Calculated properties

VWN2 (Imm2), uniaxial strain ε = +1.6% along [001]
functional: GGA-PBE
longest V bond length in the first coordination shell: 2.144 Å
mean ε_trans: -0.299 %

InGa2Al2Sb5 (Cm)
functional: r²SCAN
average distance from the Sb site to its 4 nearest neighbors: 2.702 Å

NbWS3Te (P3m1)
functional: r²SCAN
remark: doubtful: it includes the strain energy of another functional's geometry
heat of formation: -0.78 eV atom⁻¹

Ga2Te3, 2D form
functional: PBE+D4
density of states within about 0.2 eV of the Fermi energy: 0.476 states/eV per atom

Co3NiSi8 (C2/m)
functional: r²SCAN
lattice parameter a: 12.50 Å
length of lattice vector b: 3.761 Å
lattice constant c: 6.513 Å
mass density: 5.070 g/cm3
average nearest-neighbor distance: 2.294 Å
conventional-cell β: 100.0 degrees

NbTiSi4 (C2/m), under biaxial strain of +0.75% in the (001) plane
functional: WC
calculated energy band gap: 0.00 eV

CuInPCl (I212121), under biaxial strain of -1% in the (001) plane
functional: GGA-PBEsol
longest P bond length in the first coordination shell: 2.462 Å

LiMgBi (P4/nmm)
functional: GGA-PBEsol
heat of formation: -0.40 eV atom⁻¹